Computed values

r²SCAN with HSE06 band edges run on MgCdO2 (Cm), N on O's site, site 2a at 0.31 0 0.46 finished: zero phonon line (hole capture at charge -1) = 2.11 eV, relaxation energy (hole capture at charge -1) = 0.52 eV, mean phonon energy (hole capture at charge -1) = 50 meV, lower bound on the Huang Rhys factor (hole capture at charge -1) = 10.5, classical barrier to nonradiative capture (hole capture at charge -1) = 1.20 eV, emission peak if radiative (hole capture at charge -1) = 1.59 eV
DFT-r2SCAN run on (001)-oriented tetragonal CuAuAl4 surface (P4/mmm, no. 123), terminated by half a layer of Au, with 2 Al beneath finished: work function = 4.35 eV
DFT-HSE06 run on rhombohedral BaAl2O(BO3)2 (R32, no. 155), H in an interstitial position (H_i) finished: transition level above valence band (+1/-1) = 3.94 eV, transition level below conduction band (+1/-1) = 2.44 eV
r²SCAN with HSE06 band edges run on monoclinic Be2Ge2As3P (C2, no. 5), As vacancy (V_As), Wyckoff site 2a, x = 0, y = 0.77, z = 0 finished: transition level above valence band (+1/0) = 0.47 eV, transition level below conduction band (+1/0) = 0.85 eV, transition level above valence band (0/-1) = 0.81 eV, transition level below conduction band (0/-1) = 0.51 eV